Simulation summary

KLiBi2O6 (R32) | DFT (PBE) (remark: doubtful: it includes the strain energy of another functional's geometry) | energy of mixing ΔE_mix (reference states: LiBiO3 and KBiO3, both in space group R-3c): 65.58 meV atom⁻¹